Ba2ThCu2S5 (C2/m), (010) surface, 4.1 Å film / HSE06 / CBM depth below vacuum 2.0 eV
SnGe₁₃ (Imm2), neutral Sn on the Ge site (Sn_Ge) (site 6 of 7), 28-atom simulation cell / HSE06 / average DOS within approximately ±0.4 eV of the Fermi level 0.011 states/eV per atom